DFT results

We ran r2SCAN meta-GGA on CaSn₂Te₃ (space group P-3m1) and found that its volume is 33 A^3/atom.

We ran r2SCAN meta-GGA on Al₂₃SnB₈N₃₂ (space group P1) and found that its volume is 10 A^3/atom.

We ran r2SCAN meta-GGA on NaHfTi2N4 (space group P3m1) and found that its volume is 11 A^3/atom.

We ran r²SCAN+rVV10 on K₆Na₃Al₃Sb₂As₄ (space group Ibam) and found that its volume is 28 A^3/atom.